{"formula": "free pair of neutral selenium and rubidium atoms", "case": "spin treatment: unrestricted, state: lowest found", "xc": "scalar-relativistic r²SCAN", "expectation value of the S² operator with the atoms 1.3 Å apart": 0.75, "expectation value of the S² operator with the atoms 1.4 Å apart": 0.75, "expectation value of the S² operator with the atoms 1.5 Å apart": 0.75, "expectation value of the S² operator with the atoms 1.6 Å apart": 0.75, "expectation value of the S² operator with the atoms 1.8 Å apart": 0.75, "expectation value of the S² operator with the atoms 2 Å apart": 0.75}
{"formula": "an isolated pair of neutral N and Te atoms", "case": "lowest electronic state found, spin-unrestricted", "xc": "scalar-relativistic r²SCAN", "expectation value of the S² operator with the atoms 0.15 Å apart": 0.75, "expectation value of the S² operator with the atoms 0.2 Å apart": 0.75, "expectation value of the S² operator with the atoms 0.25 Å apart": 0.76, "expectation value of the S² operator with the atoms 0.3 Å apart": 0.76, "expectation value of the S² operator with the atoms 0.35 Å apart": 0.76, "expectation value of the S² operator with the atoms 0.4 Å apart": 3.76}
{"formula": "free pair of neutral strontium and xenon atoms", "case": "spin treatment: unrestricted, state: lowest found", "xc": "scalar-relativistic r²SCAN", "expectation value of the S² operator with the atoms 2.4 Å apart": 0.00, "expectation value of the S² operator with the atoms 2.6 Å apart": 0.00, "expectation value of the S² operator with the atoms 2.8 Å apart": 0.00, "expectation value of the S² operator with the atoms 3 Å apart": 0.00, "expectation value of the S² operator with the atoms 3.25 Å apart": 0.00, "expectation value of the S² operator with the atoms 3.5 Å apart": 0.00}
{"formula": "free pair of neutral yttrium and molybdenum atoms", "case": "spin treatment: unrestricted, state: lowest found", "xc": "scalar-relativistic r²SCAN", "expectation value of the S² operator with the atoms 2.2 Å apart": 4.17}
{"formula": "free pair of neutral vanadium and lead atoms", "case": "spin treatment: unrestricted, state: lowest found", "xc": "scalar-relativistic r²SCAN", "expectation value of the S² operator with the atoms 2.2 Å apart": 4.74, "expectation value of the S² operator with the atoms 2.4 Å apart": 8.79}
{"formula": "free pair of neutral lithium and titanium atoms", "case": "spin treatment: unrestricted, state: lowest found", "xc": "scalar-relativistic r²SCAN", "expectation value of the S² operator with the atoms 0.3 Å apart": 0.75, "expectation value of the S² operator with the atoms 0.35 Å apart": 0.75, "expectation value of the S² operator with the atoms 0.4 Å apart": 0.75, "expectation value of the S² operator with the atoms 0.45 Å apart": 0.76, "expectation value of the S² operator with the atoms 0.5 Å apart": 0.76, "expectation value of the S² operator with the atoms 0.6 Å apart": 0.76}
{"formula": "free pair of neutral hydrogen and mercury atoms", "case": "spin treatment: unrestricted, state: lowest found", "xc": "scalar-relativistic r²SCAN", "expectation value of the S² operator with the atoms 0.3 Å apart": 0.75, "expectation value of the S² operator with the atoms 0.35 Å apart": 0.75, "expectation value of the S² operator with the atoms 0.4 Å apart": 0.75, "expectation value of the S² operator with the atoms 0.45 Å apart": 0.75, "expectation value of the S² operator with the atoms 0.5 Å apart": 0.75, "expectation value of the S² operator with the atoms 0.6 Å apart": 0.75}
{"formula": "free pair of neutral carbon and rhenium atoms", "case": "spin treatment: unrestricted, state: lowest found", "xc": "scalar-relativistic r²SCAN", "expectation value of the S² operator with the atoms 0.5 Å apart": 0.75, "expectation value of the S² operator with the atoms 0.6 Å apart": 0.75, "expectation value of the S² operator with the atoms 0.7 Å apart": 0.75, "expectation value of the S² operator with the atoms 0.8 Å apart": 3.75, "expectation value of the S² operator with the atoms 0.9 Å apart": 1.08, "expectation value of the S² operator with the atoms 1 Å apart": 3.76}
{"formula": "free pair of neutral niobium and tellurium atoms", "case": "spin treatment: unrestricted, state: lowest found", "xc": "scalar-relativistic r²SCAN", "expectation value of the S² operator with the atoms 0.35 Å apart": 3.76, "expectation value of the S² operator with the atoms 0.4 Å apart": 0.76, "expectation value of the S² operator with the atoms 0.45 Å apart": 0.77, "expectation value of the S² operator with the atoms 0.5 Å apart": 15.77, "expectation value of the S² operator with the atoms 0.6 Å apart": 0.75, "expectation value of the S² operator with the atoms 0.7 Å apart": 0.75}
{"formula": "free pair of neutral beryllium and sodium atoms", "case": "spin treatment: unrestricted, state: lowest found", "xc": "scalar-relativistic r²SCAN", "expectation value of the S² operator with the atoms 0.05 Å apart": 3.75, "expectation value of the S² operator with the atoms 0.07 Å apart": 0.76, "expectation value of the S² operator with the atoms 0.1 Å apart": 0.76, "expectation value of the S² operator with the atoms 0.125 Å apart": 3.76, "expectation value of the S² operator with the atoms 0.15 Å apart": 3.75, "expectation value of the S² operator with the atoms 0.2 Å apart": 3.75}
{"formula": "free pair of neutral chlorine and manganese atoms", "case": "spin treatment: unrestricted, state: lowest found", "xc": "scalar-relativistic r²SCAN", "expectation value of the S² operator with the atoms 0.2 Å apart": 0.00, "expectation value of the S² operator with the atoms 0.25 Å apart": 2.01, "expectation value of the S² operator with the atoms 0.3 Å apart": 2.01, "expectation value of the S² operator with the atoms 0.35 Å apart": 2.01, "expectation value of the S² operator with the atoms 0.4 Å apart": 2.00, "expectation value of the S² operator with the atoms 0.45 Å apart": 0.00}
{"formula": "an isolated pair of neutral Nb and Pt atoms", "case": "lowest electronic state found, spin-unrestricted", "xc": "scalar-relativistic r²SCAN", "expectation value of the S² operator with the atoms 1.4 Å apart": 3.76, "expectation value of the S² operator with the atoms 1.5 Å apart": 3.76, "expectation value of the S² operator with the atoms 1.6 Å apart": 3.76, "expectation value of the S² operator with the atoms 1.8 Å apart": 3.76, "expectation value of the S² operator with the atoms 2 Å apart": 3.77}
{"formula": "free pair of neutral hydrogen and silicon atoms", "case": "spin treatment: unrestricted, state: lowest found", "xc": "scalar-relativistic r²SCAN", "expectation value of the S² operator with the atoms 0.05 Å apart": 3.75, "expectation value of the S² operator with the atoms 0.07 Å apart": 3.75, "expectation value of the S² operator with the atoms 0.1 Å apart": 3.75, "expectation value of the S² operator with the atoms 0.125 Å apart": 3.75, "expectation value of the S² operator with the atoms 0.15 Å apart": 3.75, "expectation value of the S² operator with the atoms 0.2 Å apart": 3.75}
{"formula": "free pair of neutral hydrogen and indium atoms", "case": "spin treatment: unrestricted, state: lowest found", "xc": "scalar-relativistic r²SCAN", "expectation value of the S² operator with the atoms 0.05 Å apart": 2.01, "expectation value of the S² operator with the atoms 0.07 Å apart": 2.01, "expectation value of the S² operator with the atoms 0.1 Å apart": 2.01, "expectation value of the S² operator with the atoms 0.125 Å apart": 2.00, "expectation value of the S² operator with the atoms 0.15 Å apart": 2.00, "expectation value of the S² operator with the atoms 0.2 Å apart": 2.00}
{"formula": "free pair of neutral selenium and cadmium atoms", "case": "spin treatment: unrestricted, state: lowest found", "xc": "scalar-relativistic r²SCAN", "expectation value of the S² operator with the atoms 0.3 Å apart": 0.00, "expectation value of the S² operator with the atoms 0.35 Å apart": 2.00, "expectation value of the S² operator with the atoms 0.4 Å apart": 1.00, "expectation value of the S² operator with the atoms 0.45 Å apart": 2.01, "expectation value of the S² operator with the atoms 0.5 Å apart": 0.58, "expectation value of the S² operator with the atoms 0.6 Å apart": 2.00}
{"formula": "free pair of neutral carbon and fluorine atoms", "case": "spin treatment: unrestricted, state: lowest found", "xc": "scalar-relativistic r²SCAN", "expectation value of the S² operator with the atoms 0.25 Å apart": 3.75, "expectation value of the S² operator with the atoms 0.3 Å apart": 3.75, "expectation value of the S² operator with the atoms 0.35 Å apart": 0.75, "expectation value of the S² operator with the atoms 0.4 Å apart": 0.75, "expectation value of the S² operator with the atoms 0.45 Å apart": 0.75, "expectation value of the S² operator with the atoms 0.5 Å apart": 0.75}
{"formula": "free pair of neutral phosphorus and zinc atoms", "case": "spin treatment: unrestricted, state: lowest found", "xc": "scalar-relativistic r²SCAN", "expectation value of the S² operator with the atoms 1.1 Å apart": 0.76, "expectation value of the S² operator with the atoms 1.2 Å apart": 0.76, "expectation value of the S² operator with the atoms 1.3 Å apart": 0.76, "expectation value of the S² operator with the atoms 1.4 Å apart": 0.76, "expectation value of the S² operator with the atoms 1.5 Å apart": 0.76, "expectation value of the S² operator with the atoms 1.6 Å apart": 0.76}
{"formula": "free pair of neutral calcium and cadmium atoms", "case": "spin treatment: unrestricted, state: lowest found", "xc": "scalar-relativistic r²SCAN", "expectation value of the S² operator with the atoms 3.25 Å apart": 0.00}
{"formula": "free pair of neutral chlorine and barium atoms", "case": "spin treatment: unrestricted, state: lowest found", "xc": "scalar-relativistic r²SCAN", "expectation value of the S² operator with the atoms 0.6 Å apart": 0.76, "expectation value of the S² operator with the atoms 0.7 Å apart": 0.75, "expectation value of the S² operator with the atoms 0.8 Å apart": 0.76, "expectation value of the S² operator with the atoms 0.9 Å apart": 0.75, "expectation value of the S² operator with the atoms 1 Å apart": 0.75, "expectation value of the S² operator with the atoms 1.1 Å apart": 3.76}
{"formula": "free pair of neutral lithium and zinc atoms", "case": "spin treatment: unrestricted, state: lowest found", "xc": "scalar-relativistic r²SCAN", "expectation value of the S² operator with the atoms 2.2 Å apart": 0.76, "expectation value of the S² operator with the atoms 2.4 Å apart": 0.76, "expectation value of the S² operator with the atoms 2.6 Å apart": 0.76}
{"formula": "free pair of neutral arsenic and rubidium atoms", "case": "spin treatment: unrestricted, state: lowest found", "xc": "scalar-relativistic r²SCAN", "expectation value of the S² operator with the atoms 0.7 Å apart": 0.00, "expectation value of the S² operator with the atoms 0.8 Å apart": 0.00, "expectation value of the S² operator with the atoms 0.9 Å apart": 0.00, "expectation value of the S² operator with the atoms 1 Å apart": 0.00, "expectation value of the S² operator with the atoms 1.1 Å apart": 0.00, "expectation value of the S² operator with the atoms 1.2 Å apart": 0.00}
{"formula": "an isolated pair of neutral B and Rh atoms", "case": "lowest electronic state found, spin-unrestricted", "xc": "scalar-relativistic r²SCAN", "expectation value of the S² operator with the atoms 0.9 Å apart": 0.00, "expectation value of the S² operator with the atoms 1 Å apart": 0.00, "expectation value of the S² operator with the atoms 1.1 Å apart": 0.00, "expectation value of the S² operator with the atoms 1.2 Å apart": 0.00, "expectation value of the S² operator with the atoms 1.3 Å apart": 0.00, "expectation value of the S² operator with the atoms 1.4 Å apart": 0.00}
{"formula": "an isolated pair of neutral Rb and Os atoms", "case": "lowest electronic state found, spin-unrestricted", "xc": "scalar-relativistic r²SCAN", "expectation value of the S² operator with the atoms 1.4 Å apart": 0.76, "expectation value of the S² operator with the atoms 1.5 Å apart": 0.75, "expectation value of the S² operator with the atoms 1.6 Å apart": 0.75, "expectation value of the S² operator with the atoms 1.8 Å apart": 0.76, "expectation value of the S² operator with the atoms 2 Å apart": 0.79, "expectation value of the S² operator with the atoms 2.2 Å apart": 3.81}
{"formula": "free pair of neutral chlorine and niobium atoms", "case": "spin treatment: unrestricted, state: lowest found", "xc": "scalar-relativistic r²SCAN", "expectation value of the S² operator with the atoms 2 Å apart": 6.01}
{"formula": "free pair of neutral scandium and krypton atoms", "case": "spin treatment: unrestricted, state: lowest found", "xc": "scalar-relativistic r²SCAN", "expectation value of the S² operator with the atoms 2 Å apart": 0.87, "expectation value of the S² operator with the atoms 2.2 Å apart": 0.96, "expectation value of the S² operator with the atoms 2.4 Å apart": 1.02, "expectation value of the S² operator with the atoms 2.6 Å apart": 1.25, "expectation value of the S² operator with the atoms 2.8 Å apart": 1.26, "expectation value of the S² operator with the atoms 3 Å apart": 1.26}
{"formula": "free pair of neutral helium and iridium atoms", "case": "spin treatment: unrestricted, state: lowest found", "xc": "scalar-relativistic r²SCAN", "expectation value of the S² operator with the atoms 0.35 Å apart": 0.75, "expectation value of the S² operator with the atoms 0.4 Å apart": 0.75, "expectation value of the S² operator with the atoms 0.45 Å apart": 0.75, "expectation value of the S² operator with the atoms 0.5 Å apart": 0.75, "expectation value of the S² operator with the atoms 0.6 Å apart": 0.75, "expectation value of the S² operator with the atoms 0.7 Å apart": 0.75}
{"formula": "free pair of neutral arsenic and lanthanum atoms", "case": "spin treatment: unrestricted, state: lowest found", "xc": "scalar-relativistic r²SCAN", "expectation value of the S² operator with the atoms 1.3 Å apart": 2.00, "expectation value of the S² operator with the atoms 1.4 Å apart": 2.00, "expectation value of the S² operator with the atoms 1.5 Å apart": 2.00, "expectation value of the S² operator with the atoms 1.6 Å apart": 0.72, "expectation value of the S² operator with the atoms 1.8 Å apart": 0.41, "expectation value of the S² operator with the atoms 2 Å apart": 0.00}
{"formula": "free pair of neutral cobalt and tin atoms", "case": "spin treatment: unrestricted, state: lowest found", "xc": "scalar-relativistic r²SCAN", "expectation value of the S² operator with the atoms 0.3 Å apart": 0.75, "expectation value of the S² operator with the atoms 0.35 Å apart": 3.78, "expectation value of the S² operator with the atoms 0.4 Å apart": 0.78, "expectation value of the S² operator with the atoms 0.45 Å apart": 3.75, "expectation value of the S² operator with the atoms 0.5 Å apart": 3.76, "expectation value of the S² operator with the atoms 0.6 Å apart": 0.76}
{"formula": "an isolated pair of neutral Ga and Xe atoms", "case": "lowest electronic state found, spin-unrestricted", "xc": "scalar-relativistic r²SCAN", "expectation value of the S² operator with the atoms 0.3 Å apart": 0.75, "expectation value of the S² operator with the atoms 0.35 Å apart": 0.75, "expectation value of the S² operator with the atoms 0.4 Å apart": 0.75, "expectation value of the S² operator with the atoms 0.45 Å apart": 8.75, "expectation value of the S² operator with the atoms 0.5 Å apart": 3.75, "expectation value of the S² operator with the atoms 0.6 Å apart": 3.75}
{"formula": "free pair of neutral sodium and tungsten atoms", "case": "spin treatment: unrestricted, state: lowest found", "xc": "scalar-relativistic r²SCAN", "expectation value of the S² operator with the atoms 1.2 Å apart": 3.80, "expectation value of the S² operator with the atoms 1.3 Å apart": 3.79, "expectation value of the S² operator with the atoms 1.4 Å apart": 3.86, "expectation value of the S² operator with the atoms 1.5 Å apart": 3.86, "expectation value of the S² operator with the atoms 1.6 Å apart": 8.88, "expectation value of the S² operator with the atoms 1.8 Å apart": 8.90}
{"formula": "free pair of neutral fluorine and platinum atoms", "case": "spin treatment: unrestricted, state: lowest found", "xc": "scalar-relativistic r²SCAN", "expectation value of the S² operator with the atoms 0.25 Å apart": 0.76, "expectation value of the S² operator with the atoms 0.3 Å apart": 0.76, "expectation value of the S² operator with the atoms 0.35 Å apart": 0.76, "expectation value of the S² operator with the atoms 0.4 Å apart": 0.76, "expectation value of the S² operator with the atoms 0.45 Å apart": 0.76, "expectation value of the S² operator with the atoms 0.5 Å apart": 0.76}
{"formula": "an isolated pair of neutral Ni and Os atoms", "case": "lowest electronic state found, spin-unrestricted", "xc": "scalar-relativistic r²SCAN", "expectation value of the S² operator with the atoms 0.35 Å apart": 0.00, "expectation value of the S² operator with the atoms 0.4 Å apart": 0.00, "expectation value of the S² operator with the atoms 0.45 Å apart": 0.00, "expectation value of the S² operator with the atoms 0.5 Å apart": 2.01, "expectation value of the S² operator with the atoms 0.6 Å apart": 2.76, "expectation value of the S² operator with the atoms 0.7 Å apart": 2.10}